Calculations on the removal of one surface atom as CuI2(g) on I-adsorbed Cu(100) (θ = 3.9 I/nm², initially adsorbate-free surface) (surface area of 1.01 nm² per cell) with rev-vdW-DF2//r²SCAN+rVV10 (remark: not checked against measurements; an upper bound) yield a lowest removal energy found among the sites, with any ligands supplied by the surface of 5.00 eV.
With LDA, we obtain for polar orthorhombic (Pca21) ZrO2 with Be on 3.12% of the cation sites and compensating vacancies on 1.56% of the O sites ((001) film at 0% biaxial strain, one quasi-random Zr31BeO63 cell, single domain, axis 1 the long one and 3 along the polarization as counted from fluorite) (remark: not checked against measurements) a piezoelectric modulus e33 of -2.05 C m⁻², a piezoelectric modulus e31 of -0.99 C m⁻², a piezoelectric modulus e32 of -1.75 C m⁻², a piezoelectric modulus e15 of 0.05 C m⁻² and a piezoelectric modulus e24 of 0.77 C m⁻².
Calculations on gaseous Mg(OH)(OtBu) (name: (tert-butoxo)(hydroxo)magnesium) with B2GP-PLYP-D3(BJ)//ωB97X-D3(BJ) (remark: not checked against measurements) yield an ionisation energy (vertical) of 9.40 eV, an ionization energy (adiabatic) of 8.85 eV, an adiabatic EA of 0.38 eV and a vertical detachment energy of the anion of 1.18 eV.
Calculations on O substituting for S in free-standing monolayer 1T-HfS2 with r²SCAN+rVV10 yield a favoured charge state q for E_F in the middle of the gap of 0.00 e.
Calculations on the reaction C2H5O* → C2H4 + OH* at a full inhibitor layer of ethanol (bound by EtOH + OH* → C2H5O* + H2O; 3.4 per nm²) on a-SiO2 with a surface OH coverage of 4.1 per nm² (A = 1.45 nm² per cell) with optB88-vdW//r²SCAN+rVV10 (remark: r2SCAN+rVV10 missed its lab check on layers' densities and losses; one patch of a glass that a learned potential made; the slab has a lower form) yield an energy barrier of 2.36 eV, a ΔE_rxn (adsorbed products) of 0.45 eV, a reaction energy with products at infinite separation of 0.98 eV and an E_des of the gaseous product of 0.53 eV.
Calculations on N_i in nickel monosilicide (NiSi) (space group Pnma, orthorhombic) (N incorporated from NH3 with loss of H2, at its preferred site coordinated to 2 Si and 3 Ni) with RPBE on rescaled r²SCAN geometries (remark: not checked against measurements) yield a solution energy without ZPE correction of 3.05 eV and an E_sol incl. r2SCAN ZPE of 2.66 eV.
Calculations on a surface Hf atom (bonded to 6 O, and to N of the adsorbate; 3.2 Å below the adsorbate-free surface's top heavy atom) beside intact adsorbed NEt3 on amorphous HfO2 surface at a coverage of 6.7 OH per nm² (surface concentration Γ = 0.84 nm⁻²) with r²SCAN ΔSCF on r²SCAN+rVV10 geometries (remark: its lab check passed, but had no case like this; one small patch, and a learned potential made the glass; less sure for a transition metal in a compound) yield a Hf 4f7/2 core-level shift with respect to the substrate line of 0.27 eV, an initial-state component of the Hf 4f7/2 binding energy shift with respect to the substrate line of 0.26 eV and a core-hole screening contribution to the Hf 4f7/2 BE shift relative to the substrate signal of 0.01 eV.
Calculations on the reaction [C11H19O2]* + Mo(CO)6 → [C11H19O2]Mo(CO)5* + CO at a full inhibitor layer of 2,2,6,6-tetramethyl-3,5-heptanedione (enol) (bound by Hthd + OH* → C11H19O2* + H2O; 1.8 per nm²) on amorphous Al2O3 with 7.2 OH per nm² (1.11 nm² cell, gas at 10 Pa) with transition-state theory on HSE06-D3(BJ)//r²SCAN+rVV10 (remark: not checked against measurements; one patch of a glass that a learned potential made; the slab has a lower form; with estimated vibrations) yield a log10 of the site-normalized net reaction rate in s⁻¹ at 150 °C, with competing channels neglected of -20.4, a log10 of the site-normalized net reaction rate in s⁻¹ at 250 °C, with competing channels neglected of -16.6 and a log10 of the site-normalized net reaction rate in s⁻¹ at 350 °C, with competing channels neglected of -13.9.
Calculations on beta-lithium aluminide with RPBE yield a cell parameter a of 6.4137 Å. Experimentally, it has a = 6.37 Å (δ, cubic).
With harmonic transition-state theory on RPBE//rev-vdW-DF2, we obtain for the reaction Ru(CH3C(O)CHC(CH2)O)(acac)* → Ru(acac)* + CH3C(O)CHC(CH2)O* on Ru(10-11) (acac: acetylacetonate) (remark: close to its periodic image, so may depend on the cell's size) a log10 of the backward rate constant in site⁻¹ s⁻¹ at 300 °C and unit coverages of -2.4.
With transition-state theory on HSE06-D3(BJ)//r²SCAN+rVV10, we obtain for the reaction SiCl3* + H* → SiCl2* + HCl(g) (elimination from an adsorbed fragment; the group's Cl leaves with the other site's H) at neighbouring atoms of two dimers in one row (Si-SiCl3 and Si-H) on otherwise H-terminated Si(001)-(2×1) (A = 2.36 nm² per surface cell) (remark: not checked against measurements; a lower path may exist; the products lie above the transition state) a base-10 logarithm of the barrier-crossing rate constant in s⁻¹ at 400 °C of -9.7, a base-10 logarithm of the barrier-crossing rate constant in s⁻¹ at 600 °C of -4.2, a base-10 logarithm of the barrier-crossing rate constant in s⁻¹ at 800 °C of -0.7 and a base-10 logarithm of the barrier-crossing rate constant in s⁻¹ at 1000 °C of 1.7.
Calculations on the gas-phase dissociative electron attachment e⁻ + SiCl2BrI → SiClBrI + Cl⁻ with B2GP-PLYP-D3(BJ)//ωB97X-D3(BJ) (remark: not checked against measurements) yield a thermochemical threshold at 0 K of 0.89 eV.
With r2SCAN, we obtain for Ti on an Al site at the Σ3 (112)[1-10] symmetric tilt grain boundary of L1_2-ordered Al3Sc (solute at the most compressed Al site of the GB, 1 atom per 1.64 nm²) (remark: not checked against measurements) a segregation energy relative to a substitutional site in bulk Al3Sc (negative = favorable segregation) of -0.13 eV.
With r²SCAN-D4//ωB97X-D3(BJ), we obtain for the gas-phase dissociative electron attachment e⁻ + AlCl3(OH2) → AlCl2(OH2)⁻ (as loosely held pieces) + Cl (remark: not checked against measurements) a thermochemical threshold at 0 K of 3.46 eV.
With r²SCAN-D4//ωB97X-D3(BJ), we obtain for the gas-phase ion-pair formation e⁻ + TiCl3(OSiMe3) → TiCl3⁻ + OSiMe3⁺ (rearranged) + e⁻ (remark: not checked against measurements) a thermochemical threshold at 0 K of 9.23 eV.
With rev-vdW-DF2//r²SCAN+rVV10, we obtain for the reaction HCl(g) → Cl(surface) + 1/2 H2(g) on Cl/β-Si3N4(10-10) (1.5 adatoms per nm² on the initially bare surface) (surface area of 1.32 nm² per cell) (remark: not checked against measurements; a rebuilt layer, which a real surface needn't reach) an avg. reaction energy, zero to current coverage of -2.27 eV.